We ran r²SCAN+rVV10 on the Na(110)–Sr2TiO4(001) (K2NiF4 type) interface (remark: this method failed a lab check: a work of adhesion's change between two substrates) and found that its work of interfacial separation per unit area is 0.590 J/m^2, its adhesion work (no more than twice the surface energy of the metal) is 0.526 J/m^2 and its contact angle (CA) is 0 °.

When I-42d CuBS2(110) on I-42d CuAlTe2(103) is calculated with r²SCAN+rVV10, the interface separation energy is 0.339 J/m^2, the minimum distance across the interface d_min is 2.30 Å and the interface dipole Δ is -0.0442 eV.

When InSb(100) [F-43m] deposited on HgCdTe2(001) [P-4m2] [zincblende (100)] is calculated with r²SCAN+rVV10, the interface separation energy is 0.918 J/m^2, the minimum distance across the interface d_min is 2.72 Å and the interface dipole Δ is -0.201 eV.

We ran r²SCAN+rVV10 on ZnF2(100) [P4_2/mnm] deposited on CdZnTe2(112) [P-4m2] [zincblende (110)] and found that its interface separation energy is 0.503 J/m^2, its minimum distance across the interface d_min is 2.09 Å and its interface dipole Δ is 0.784 eV.

When KCl(100) [Fm-3m] deposited on Ge(100) [Fd-3m] is calculated with r²SCAN+rVV10, the interface separation energy is 0.255 J/m^2, the minimum distance across the interface d_min is 2.54 Å and the interface dipole Δ is -1.24 eV.

We ran r²SCAN+rVV10 on TmMg(100) [Pm-3m] deposited on NbFeSb(100) [F-43m] (remark: this method failed a lab check: work of separation) and found that its interface separation energy is 2.93 J/m^2.

We ran r²SCAN+rVV10 on P-62m TaN(10-11) on Fm-3m Cu(110) and found that its interface separation energy is 2.62 J/m^2, its minimum distance across the interface d_min is 1.87 Å and its contact potential Vc is -0.439 eV.

When Cu(110) [Fm-3m] deposited on Tl2PtCl6(110) [Fm-3m], coincidence cell 3 is calculated with r²SCAN+rVV10 (remark: this method failed a lab check: work of separation), the interface separation energy is 1.13 J/m^2.